Calculated properties

PWO (I4_1/amd) | r²SCAN | density: 7.26 g/cm3 | E_hull (compound itself excluded from the hull): 53 meV atom⁻¹ | cohesive energy per atom: 5.72 eV atom⁻¹; vs experimental value: PbWO4 (tetragonal, I41/a): density 8.28 g/cm³
Mo1 O6 Sr2 Ti1 (I4/m) | r2SCANh | density: 5.64 g/cm3
Li1 Pt1 (P-6m2) | PBE | density: 12.03 g/cm3 | E_hull (compound itself excluded from the hull): -121 meV atom⁻¹ | cohesive energy per atom: 4.19 eV atom⁻¹ | density of states at the Fermi energy: 0.31 per eV per atom
Cs1 Hf2 Se6 (Immm) | r²SCAN | density: 6.72 g/cm3 | E_hull (compound itself excluded from the hull): 46 meV atom⁻¹ | cohesive energy per atom: 4.48 eV atom⁻¹ | density of states at the Fermi energy: 0.07 per eV per atom
iron trifluoride (R-3) | r2SCAN+U | density: 3.33 g/cm3 | E_hull (compound itself excluded from the hull): 116 meV atom⁻¹; vs experimental value: FeF3 (R-3c): density 3.52 g/cm³ (293 K)
K1 O4 Ru1 Sr1 (P4/nmm) | r²SCAN | density: 4.93 g/cm3 | cohesive energy per atom: 4.84 eV atom⁻¹
Li2 Ni3 O8 Ru1 (R-3) | r2SCAN+U | density: 4.99 g/cm3
lithium hexafluoromanganate(IV) (I4_1/amd) | r²SCAN | density: 1.52 g/cm3 | E_hull (compound itself excluded from the hull): 111 meV atom⁻¹ | cohesive energy per atom: 4.15 eV atom⁻¹
Ag1 Cs2 F6 Ni1 (I4/mmm) | r2SCAN+U | density: 5.54 g/cm3
potassium cyanide (I4mm) | r²SCAN | density: 1.62 g/cm3 | E_hull (compound itself excluded from the hull): 127 meV atom⁻¹ | cohesive energy per atom: 4.79 eV atom⁻¹; vs experimental value: KCN (cubic, Fm-3m): density 1.52 g/cm³
As2 Gd3 Na1 S2 (R-3m) | r2SCAN+rVV10 | density: 6.02 g/cm3 | E_hull (compound itself excluded from the hull): 90 meV atom⁻¹ | cohesive energy per atom: 5.13 eV atom⁻¹
NaBe4O2NF2 (R-3m) | r2SCAN+rVV10 | density: 3.05 g/cm3 | E_hull (compound itself excluded from the hull): 66 meV atom⁻¹ | cohesive energy per atom: 5.50 eV atom⁻¹
B1 Pd3 Sr1 (Pm-3m), no spin | r²SCAN | density: 8.38 g/cm3 | cohesive energy per atom: 4.52 eV atom⁻¹ | density of states at the Fermi energy: 0.77 per eV per atom
Cr1 O6 Pt2 (Pmn2_1) | r2SCAN+U | density: 9.24 g/cm3 | E_hull (compound itself excluded from the hull): 44 meV atom⁻¹ | density of states at the Fermi energy: 0.16 per eV per atom
Zn(OH)2·2H2O (C2) | r2SCAN+rVV10 | density: 2.55 g/cm3 | E_hull (compound itself excluded from the hull): 26 meV atom⁻¹ | cohesive energy per atom: 3.61 eV atom⁻¹
F8 Mn2 Rb1 (P2/m) | r2SCAN+U | density: 3.21 g/cm3 | E_hull (compound itself excluded from the hull): 22 meV atom⁻¹